Task: estimate the PBE+D2 result for hexagonal AsCl₂KSr₂ (P-6m2, no. 187).
Answer: E_f -1.78 eV/atom

Task: estimate the GGA-PBEsol result for orthorhombic bismuth vanadium oxide BiVO₄ (Cmmm, no. 65).
Answer: E_f -1.73 eV/atom

Q: What does MACE-MPA-0 (machine-learned potential) give for Na2SrSnO4 (P-6m2)?
A: The E_f is -1.87 eV/atom.

Task: estimate the AM05 result for trigonal BIn₂OV₄ (P-3m1, no. 164) (remark: doubtful: it includes the strain energy of another functional's geometry).
Answer: E_f -0.55 eV/atom

Experimentally, FeCl2 (trigonal, R-3m) has a formation enthalpy of -342 kJ/mol.
Q: What does r²SCAN+rVV10 give for FeCl2 (Fm-3m) (remark: not the ground state; doubtful: it includes the strain energy of another functional's geometry)?
A: The E_f is -0.70 eV/atom.

Task: estimate the PBE+D3(BJ) result for monoclinic BiS₂Sb₃Te₄ (Cm, no. 8).
Answer: E_f -0.21 eV/atom

Task: estimate the PBE+U result for orthorhombic europium zinc silicide Eu₂Zn₃Si (Pmc2₁, no. 26).
Answer: E_f -0.34 eV/atom

Task: estimate the rSCAN result for trigonal tantalum tungsten selenide TaWSe₄ (P-3m1, no. 164) (remark: doubtful: it includes the strain energy of another functional's geometry).
Answer: E_f -0.76 eV/atom

Q: What does r2SCAN meta-GGA give for RuAgCu (P3m1) (remark: doubtful: it includes the strain energy of another functional's geometry)?
A: The E_f is 0.36 eV/atom.

Task: estimate the rev-vdW-DF2 result for trigonal titanium molybdenum selenide TiMoSe₄ (P-3m1, no. 164).
Answer: E_f -0.79 eV/atom

Task: estimate the PBE+U result for LiAgNi2F6 (Cmcm).
Answer: E_f -2.25 eV/atom

Task: estimate the DFT-LDA result for TiRuSi2 (P4/mmm).
Answer: E_f -0.51 eV/atom

Q: What does GGA-PBE give for orthorhombic tin hafnium selenide SnHfSe₄ (Cmmm, no. 65)?
A: The E_f is -0.66 eV/atom.

Q: What does GGA-PBEsol give for trigonal ordered InAs₀.₅Sb₀.₅ (P3m1, no. 156)?
A: The E_f is -0.10 eV/atom.

Task: estimate the PET-MAD-S 1.6 (machine-learned potential) result for rhombohedral BiInSTe₂ (R3m, no. 160) (remark: doubtful: it includes the strain energy of another functional's geometry).
Answer: E_f -0.39 eV/atom

Q: What does GGA-PBEsol give for tetragonal potassium sodium lead nitride KNaPbN₂ (P-4m2, no. 115) (remark: doubtful: it includes the strain energy of another functional's geometry)?
A: The E_f is 0.50 eV/atom.

Q: What does GGA-PBE give for tetragonal Ag-Co-Sn compound Ag₂CoSn (P4/nmm, no. 129) (remark: doubtful: it includes the strain energy of another functional's geometry)?
A: The E_f is 0.23 eV/atom.

Q: What does PET-OMat-S (machine-learned potential) give for In3Al4P3As4 (R3m)?
A: The E_f is -0.37 eV/atom.

Q: What does DFT-LDA give for rhombohedral barium hafnium oxide BaHfO₂ (R3m, no. 160) (remark: doubtful: it includes the strain energy of another functional's geometry)?
A: The E_f is -2.52 eV/atom.

Q: What does DFT-LDA give for monoclinic GeSb₇Zr₄ (Pm, no. 6) (remark: doubtful: it includes the strain energy of another functional's geometry)?
A: The E_f is -0.64 eV/atom.

Q: What does GGA-PBE give for Pb3SiSe (P3m1)?
A: The E_f is 0.03 eV/atom.

Task: estimate the GGA-PBEsol result for TaNbO5 (Cmmm).
Answer: E_f -2.65 eV/atom

Task: estimate the r²SCAN+rVV10 result for monoclinic molybdenum chromium oxide MoCr₃O₈ (Pm, no. 6) (remark: doubtful: it includes the strain energy of another functional's geometry).
Answer: E_f -2.17 eV/atom

Task: estimate the SevenNet-l3i5 (machine-learned potential) result for cubic CO₄Si (F-43m, no. 216).
Answer: E_f -1.70 eV/atom

Task: estimate the DFT-LDA result for 2H-Se₂V (remark: doubtful: it includes the strain energy of another functional's geometry).
Answer: E_f -0.72 eV/atom

Task: estimate the AM05 result for Sn2CdZnO4 (P4/mmm).
Answer: E_f -0.92 eV/atom

Q: What does GGA-PBEsol give for Ru2GaP (P21)?
A: The E_f is -0.46 eV/atom.

Task: estimate the GGA-PBE result for tetragonal Mn-Fe-Pd-Ni compound MnFePdNi₉ (P4mm, no. 99).
Answer: E_f -0.06 eV/atom

Task: estimate the TPSS result for trigonal MoS₃SeSn (P3m1, no. 156) (remark: doubtful: it includes the strain energy of another functional's geometry).
Answer: E_f -0.35 eV/atom

Q: What does r2SCAN meta-GGA give for MoCrC2S2 (P2/m) (remark: doubtful: it includes the strain energy of another functional's geometry)?
A: The E_f is 0.51 eV/atom.

Task: estimate the rev-vdW-DF2 result for rhombohedral PbSb₂Si (R3m, no. 160).
Answer: E_f 0.27 eV/atom

Task: estimate the SevenNet-l3i5 (machine-learned potential) result for Al4SbAs3 (Amm2).
Answer: E_f -0.39 eV/atom